| Formula | Space group | Functional | Elastic constant C44 [GPa] | Poisson's ratio from the Hill-averaged bulk and shear moduli | Longitudinal acoustic velocity (polycrystalline average) [km s⁻¹] | Shear sound speed (polycrystalline) [km s⁻¹] | θ_D from the mean sound velocity [K] |
|---|---|---|---|---|---|---|---|
| Cr4Al | I4/m | PET-OMat-S (machine-learned potential) | 105.4 | 0.271 | 7.096 | 3.977 | 575.3 |